FeSbSe (space group P21/c), holes
functional: r2SCAN+SOC
remark: The undoped crystal's own electrons and holes change the coefficient by 10 μV/K or more up to 10¹⁹ per cm³ at 600 K and up to 10²⁰ at 900 K, and the second set's often at heavier doping and lower temperature too. Those values, of which some even have their sign reversed, hang on the gap, and on giving electrons and holes the same relaxation time. r2SCAN usually makes a gap too narrow
thermopower S with 1e+18 carriers/cm³ at 900 K: -150 μV/K
thermopower S with 1e+19 carriers/cm³ at 900 K: -58 μV/K
thermopower S with 1e+20 carriers/cm³ at 900 K: 345 μV/K
thermopower S with 1e+21 carriers/cm³ at 900 K: 239 μV/K

Hg2As3Br (space group C2/c)
functional: r2SCAN+SOC
remark: The undoped crystal's own electrons and holes change the coefficient by 10 μV/K or more up to 10¹⁸ per cm³ at 900 K, and the second set's often at heavier doping and lower temperature too. Those values hang on the gap, and on giving electrons and holes the same relaxation time. r2SCAN usually makes a gap too narrow. HSE06 gives these bands a gap of 1.45 eV
intrinsic σ/τ at 600 K: 0.00011 ×10¹⁸ per Ω m s
intrinsic σ/τ at 900 K: 0.0092 ×10¹⁸ per Ω m s

rhombohedral magnesium indium selenide (MgIn2Se4) (space group R-3m, rhombohedral)
functional: r2SCAN and r2SCAN+rVV10
highest polar LO phonon frequency: 291 1/cm

Mg2ZnSeS2 (space group Cmc21), electrons
functional: HSE06+SOC
thermopower S with 1e+18 carriers/cm³ at 900 K: -448 μV/K
thermopower S with 1e+19 carriers/cm³ at 900 K: -255 μV/K
thermopower S with 1e+20 carriers/cm³ at 900 K: -95 μV/K